DFT results

HSE06 predicts that an O vacancy near the interface of SiO2 on Si3N4 (2.7 Å from interface 1 in a-SiO2, coordinated by 2 Si) (remark: one site in one model) has a total spin magnetic moment (q = -2) of 0.00 Bohr magnetons and a minimum Si–Si distance across the vacancy (q = -2) of 3.72 Å.